## zinc-blende Si₀.₅Ge₀.₅, point defect Feᵢ, an ordered alloy, charge +1, spin 3/2, about C3v symmetry, nucleus: Fe with 4 Si at 2.45 to 2.50 Å and 6 Ge at 2.77 to 2.85 Å, part of the defect and with the most spin
HSE06 hybrid DFT results
remark: transition-metal guests' couplings missed their lab check; the orbital term is left out, and may be large
principal value of A(⁵⁷Fe) closest to zero: -9.89 MHz
⁵⁷Fe hyperfine coupling constant A2 (principal values A1, A2, A3 in order of magnitude): -16.7 MHz
⁵⁷Fe hyperfine A-tensor principal value (largest in magnitude): -16.7 MHz
⁵⁷Fe Fermi contact hyperfine term due to core spin polarization: -30.3 MHz

## amorphous TiO₂ with 4.1×10¹⁴ OH/cm², reaction O-H* + HfCl4 → O-HfCl3* + HCl at a full inhibitor layer of pyridine (bound by pyridine + H* → C5H6N*; 1.4 per nm²), slab cell with a surface area of 1.46 nm²
HSE06-D3(BJ)//r2SCAN+rVV10 results
remark: not checked against measurements; from a constrained structure, not a true saddle; includes a rearrangement of the surface; one patch of a glass that a learned potential made; the reference layer relaxed to a lower form
ΔETS (vs. separated reactants): -1.37 eV
activation barrier relative to the adsorbed state: 0.36 eV
shift of the transition-state energy by the inhibitor, inhibited less uninhibited surface, each at its best site: 0.30 eV

## (111)-oriented CaF₂ surface, reaction Ca* + F* + CH3COOH(g) → Ca(CH3COO)* + HF(g) at a top Ca atom (originally bonded to 7 F), A = 1.52 nm² per surface cell
RPBE//r2SCAN+rVV10 results
remark: not checked against measurements
reaction energy of ligand uptake: 0.48 eV

## non-crystalline InGaZnO₄, O atom (of a hydroxyl; neighbours Zn at 1.94 Å (which has 4 O), In at 2.09 Å (5 O); H at 0.972 Å; 0.97 Å from the defect) at interstitial H (charge +1; as a hydroxyl; nearest metals In at 2.6 Å, Ga at 2.7 Å, Zn at 2.7 Å, Zn at 2.8 Å and Ga at 3.0 Å), 1 eV broadening, energies calibrated against the measured ZnO peak
LAK with a full core hole on r2SCAN geometries results
remark: not checked against measurements; a learned potential made the glass
absorption cross-section at the only O K-edge peak: 1.09 Mb

## the reaction N2H4* + I* → NH2NH* + HI* on Mo(110)
harmonic transition-state theory on r2SCAN+rVV10//rev-vdW-DF2 results
remark: the same calculation in rev-vdW-DF2 missed its lab check on barriers
common logarithm of the rate constant of the forward reaction in s⁻¹ per site, at 200 °C and unit coverages: -8.2
common logarithm of the rate constant of the forward reaction in s⁻¹ per site, at 300 °C and unit coverages: -4.4
common logarithm of the rate constant of the forward reaction in s⁻¹ per site, at 400 °C and unit coverages: -1.7
log10 of the reverse reaction rate per site in s⁻¹ at unit coverages and 300 °C: 5.9

## hydrogenated amorphous silicon carbide (SiC:H) with 42% H (modelled as Si40C44H60), reaction Si-C + H2O → Si-OH + H-C of one molecule with one Si-C bond, at one 1.88 Å bond picked as typical, with the attacked Si bonded to 4 C, and the leaving C to 2 H and 2 Si at angles of 107°, 108° and 111° to the bond
r2SCAN+rVV10 results
remark: the glass is a bond-switching model
theoretical gamma-point energy gap of the simulation cell before exposure to the molecule: 2.92 eV
theoretical Γ-point band gap of the supercell in the pre-reaction complex: 2.92 eV
theoretical supercell bandgap at the Γ point in the transition state: 2.93 eV
theoretical Γ-point band gap of the product supercell: 2.98 eV

## XeF₂ on the AlN(0001) surface with 3/4 ML NH₂ and 1/4 ML NH₃ on the top Al atoms, not dissociated, surface concentration 1.00E14 cm-2
rev-vdW-DF2//r2SCAN+rVV10 results
remark: not checked against measurements; the slab has an unscreened polarization field; at best metastable, as a reacted form is lower in r2SCAN+rVV10
Ead (negative values indicate attraction to the surface): -0.26 eV

## carbon-doped oxide (SiCOH) with one CH3 for every three Si (amorphous Si₃₀C₁₀O₅₅H₃₀ model), reaction Si-O + HCl → Si-Cl + H-O of one molecule with one Si-O bond, attack at the Si of one SiO4 unit, 1.62 Å bond taken as typical, leaving O shared by 2 Si with a bridging angle of 132°
r2SCAN+rVV10 results
remark: not checked against measurements; the glass is a bond-switching model
pre-reactive complex energy relative to the separated reactants (free molecule and empty glass): -0.35 eV

## atomic H/TiN(100), clean surface, surface coverage 0.86 /nm²
RPBE results
remark: the same calculation in r2SCAN+rVV10 missed its lab check
Ead (negative values indicate attraction to the surface): -1.96 eV
adsorption energy relative to ½ H₂: 0.33 eV

## the bcc Mo(110) / D022 Al3Ti(112) junction, listed from the bottom up, matched at 12:3 surface cells, strained by up to 0.8%, close-packed rows parallel
r2SCAN meta-GGA results
remark: an idealized interface
interlayer spacing between the lower Mo and the upper Al₃Ti: 2.25 Å
d_min(Mo–Al) across the lower Mo/upper Al₃Ti interface: 2.65 Å
d_min(Mo–Ti) across the lower Mo/upper Al₃Ti interface: 2.66 Å

## Cu₂O(100) model of the Cu native oxide, with 5.6 bridging OH sites per nm², reaction OH* + Hacac → acac* + H2O (Hacac = acetylacetone (enol)), 1.43 nm² slab cell, gas phase at 10 Pa
transition-state theory on optB88-vdW//r2SCAN+rVV10 results
remark: r2SCAN+rVV10 missed its lab check on sticking probabilities
Arrhenius parameter Ea for the rate constant from the adsorbed state at 250 °C: 0.82 eV
log10 of the first-order rate constant for reaction of the adsorbed species, in s⁻¹, at 250 °C: 5.3
log kb (base 10, backward reaction, s⁻¹) at 250 °C: 10.0
base-10 logarithm of the reactive sticking coefficient, 250 °C: -4.6

## Mo(C6H6)2 adsorbed on bare Ru(0001), coverage 0.99 per nm², intact
r2SCAN+rVV10 results
remark: partly dissociated, with a bond stretched by over 18%; at best metastable, as a reacted form is lower in r2SCAN+rVV10
E_def,surf: 0.77 eV
E(adsorbate in adsorbed geometry) − E(relaxed free adsorbate): 6.92 eV
interaction energy between the distorted adsorbate and distorted surface: -10.87 eV
nonlocal correlation contribution to the adsorption energy (dispersion): -1.40 eV